Calculated properties

According to r²SCAN+rVV10 with HSE06 band edges, Cr on Ga's site in zinc-blende GaSb in F-43m (in the growth that favours it most, with chemical potentials relative to the elements of -0.08 eV for Cr and -0.19 eV for Ga) (remark: an unsure finite-size correction; not checked against measurements) has a formation energy (charge 0, Fermi level at VBM) of 1.44 eV, a formation energy (charge -1, Fermi level at VBM) of 1.89 eV, a formation energy (charge -2, Fermi level at VBM) of 2.79 eV and a defect formation energy at mid-gap of 1.44 eV. At the B2GP-PLYP-D3(BJ)//ωB97X-D3(BJ) level, the gas-phase dissociative electron attachment e⁻ + W(NtBu)(NMe2) → W(NtBu)⁻ + NMe2 (remark: not checked against measurements; a ground state's spin is unsure) shows a thermochemical threshold at 0 K of 3.06 eV. At the HSE06 on r²SCAN geometries level, an O atom (neighbours Zn at 1.98 Å (which has 5 O), Zn at 2.07 Å (4 O), Zn at 2.09 Å (5 O), In at 2.20 Å (5 O); 2.34 Å from the defect) with the most spin in its sphere at an O vacancy holding two H (charge +1; as two H on metals; the missing O was bonded to 3 In; nearest metals In at 2.1 Å, In at 2.1 Å, In at 2.2 Å, Zn at 3.3 Å and Zn at 3.4 Å) in amorphous In-Zn oxide (In:Zn = 5:1) (remark: a learned potential made the glass; the structure isn't a minimum in HSE06; this form is never the stable one in HSE06) shows a Fermi contact coupling A_iso of ¹⁷O of -45.0 MHz, a smallest-magnitude ¹⁷O A-tensor principal component of -2.0 MHz, a ¹⁷O HFC tensor principal value of intermediate magnitude of -3.0 MHz and a largest-magnitude ¹⁷O A-tensor principal component of -130 MHz. At the r²SCAN+rVV10//rev-vdW-DF2 level, OH adsorbed on the MeCp-precovered Ir(111) surface (1.9 MeCp/nm²) (surface cell area 1.61 nm²) (remark: the same calculation in rev-vdW-DF2 missed its lab check on clean surfaces; the clean surface's cell may differ in width) shows a ΔE_ads relative to the clean surface (positive = weaker adsorption) of -0.07 eV. According to HSE06 ΔSCF on r²SCAN geometries, a Ga atom (neighbours O at 1.84, 1.86, 1.90, 2.06 and 2.23 Å; nearest metal Ga at 2.86 Å) in amorphous multicomponent oxide with In, Ga and Zn cations in a mole ratio of 2:1:1 (melt-quench model no. 1, without defects) (remark: not checked against measurements; a learned potential made the glass) has a ΔBE(Ga 2p) relative to the Ga mean in the defect-free film of 0.35 eV. According to LC-ωPBE-D3(BJ)/SMD//B3LYP-D4, water attack on cluster-modeled SiGe (GeH2(OH)-SiH3) with Ge-Si bond rupture in aqueous solution (pure water, 3 explicit water molecules added, direct reaction, no adduct formed) (remark: this method missed its lab check) has a ΔGRC relative to isolated reactants (T = 25 °C) of 12.5 kJ mol⁻¹, a Gibbs free energy of the first transition state (Ge–O formation, Ge–Si cleavage and H transfer) relative to the separated reactants at 25 °C of 179.2 kJ mol⁻¹, a Gibbs energy with respect to the infinitely separated reactants of the intermediate with the bond cleaved and a new group attached to the centre at 25 °C of 161.6 kJ mol⁻¹ and a ΔG(separated reactants → product complex) at 25 °C of -3.0 kJ mol⁻¹. At the ωB97X-D3(BJ) level, gaseous WF4Cl (name: chlorotetrafluorotungsten) shows a Hirshfeld charge of the tungsten atom of 0.84 e, a least positive fluorine partial atomic charge (Hirshfeld) of -0.24 e, a highest Hirshfeld charge on any F atom of -0.15 e, a Hirshfeld charge of the chlorine atom of -0.07 e, a Hirshfeld atomic spin population of tungsten of 0.76 and a minimum stockholder (Hirshfeld) spin population at an individual F atom of 0.01. At the HSE06 on r²SCAN geometries level, an O atom (bonded to 1 Ga and 2 Zn; 3.00 Å from the defect) at interstitial H (charge +1; as a hydroxyl; nearest metals Ga at 2.2 Å, Ga at 2.3 Å, Ga at 2.6 Å, Ga at 2.8 Å and Ga at 3.4 Å) in amorphous Ga-Zn oxide (Ga:Zn = 2:1) (remark: such values missed their lab check; a learned potential made the glass) shows a ¹⁷O QCC (C_Q) of 5.43 MHz. At the RPBE + a wind-force scattering model level, the migration of a substitutional Ni impurity atom into a neighboring V_Au in Au in Fm-3m (d = 2.92 Å, Δ(x, y, z) = (0, 0.5, 0.5) in fractional coordinates) (remark: the same calculation in r2SCAN missed its lab check; not relaxed in its magnetic state) shows a wind effective charge–resistivity product K for current along the hop direction (negative if the atom is pushed with the electrons) of -114 uOhm cm. At the CCSD(T)//ωB97X-D3(BJ) level, the gas-phase dissociation TaO(OMe) → Ta(OMe) + O (remark: not checked against measurements; spin-contaminated) shows a dissociation energy at 0 K of 8.19 eV. According to CCSD(T)//ωB97X-D3(BJ), bond breaking in a free MnF molecule to give neutral Mn and F atoms (remark: not checked against measurements) has a dissociation energy at 0 K of 4.62 eV. At the rev-vdW-DF2 level, the band of the symmetric C-H stretch of CH3 bonded to Si (3 modes per cell) at the reacting site after the step Ge-H* + SiMe3(NMe2) → Ge-SiMe3* + HNMe2 on Ge(100)-(2×1)-H phase with all dimers doubly occupied as H–Ge–Ge–H (cell area 1.3 nm²) (remark: not checked against measurements; the product may have lower forms) shows an integrated IR absorption intensity per cell, polarised along the surface normal of 8.2 km/mol. At the rev-vdW-DF2 level, Ru(acac)2(CO)2 adsorbed on Ru(0001) precovered with 5.0 H per nm² (1.59 nm² cell, acac: acetylacetonate) (remark: the search may have missed a lower arrangement of the layer) shows a d_min(Ru_ads-Ru_surf) of 2.89 Å, a shortest O–Ru bond length between adsorbate and surface of 2.08 Å, a shortest C–Ru bond length between adsorbate and surface of 1.92 Å, a d_max(C-C) within the adsorbate of 1.51 Å, a d_max(Ru-O) within the adsorbate of 2.15 Å and a d_max(C-O) within the adsorbate of 1.36 Å. According to rev-vdW-DF2, Al2Hf3 in P4_2/mnm (remark: not checked against measurements) has a harmonic-level free energy change on formation from the elements at 200 °C of -0.313 eV per atom, a harmonic-level free energy change on formation from the elements at 300 °C of -0.310 eV per atom and a harmonic-level free energy change on formation from the elements at 400 °C of -0.308 eV per atom. According to B3LYP-D4/C-PCM with no outer waters, the aqueous species VO2Cl2(OH)²⁻ (trig. bipyramidal, 2S + 1 = 1) has a d(O–H) of the most positively charged hydrogen of 0.970 Å, an E_ZPE of 55.1 kJ mol⁻¹ and a CN(V) of 5. At the ωB97M-V//ωB97X-D3(BJ) level, gaseous TaF5(PH3) (name: pentafluoro(phosphine)tantalum) shows a cation total energy change from the neutral's equilibrium geometry to its own (a weakly bound complex of fragments) of -2.13 eV and an E(anion, optimized) − E(anion, neutral geometry) of -0.82 eV.